DFT results

We ran CCSD(T)//ωB97X-D3(BJ) on the gas-phase diatomic WO dissociating to W + O (remark: not checked against measurements; some of this molecule's thresholds have a large triples correction; includes a large, rough spin-orbit shift; a ground state's spin is unsure) and found that its bond dissociation energy at 0 K is 7.41 eV. When the gas-phase dissociation SnCl3(acac) → SnCl3 + acac (acac: acetylacetonato) is calculated with PBE0-D3(BJ)//ωB97X-D3(BJ) (remark: not checked against measurements), the bond dissociation energy at 0 K is 2.96 eV. When gas-phase SnH2(OH)2 fragmentation yielding SnH2(OH) and OH is calculated with ωB97M-V//ωB97X-D3(BJ) (remark: not checked against measurements), the bond dissociation energy at 0 K is 3.93 eV. We ran ωB97M-V//ωB97X-D3(BJ) on the gas-phase dissociation Mo(NCMe)2 → Mo(NCMe) + MeCN (NCMe: acetonitrile) (remark: not checked against measurements) and found that its bond dissociation energy at 0 K is 0.47 eV. We ran B2GP-PLYP-D3(BJ)//ωB97X-D3(BJ) on cleavage of the HfCl2–I bond in gas-phase HfCl2I (remark: not checked against measurements; includes a large, rough spin-orbit shift; spin-contaminated) and found that its bond dissociation energy at 0 K is 3.79 eV. We ran PBE0-D3(BJ)//ωB97X-D3(BJ) on the gas-phase dissociation Hf(OtBu)2 → Hf(OtBu) + OtBu (remark: not checked against measurements) and found that its bond dissociation energy at 0 K is 5.14 eV. When the gas-phase dissociation CFClI → CFCl + I is calculated with r²SCAN-D4//ωB97X-D3(BJ) (remark: not checked against measurements), the bond dissociation energy at 0 K is 1.53 eV. We ran r²SCAN-D4//ωB97X-D3(BJ) on cleavage of the Ir(CO)3–F bond in gas-phase IrF(CO)3 (remark: not checked against measurements) and found that its bond dissociation energy at 0 K is 4.66 eV.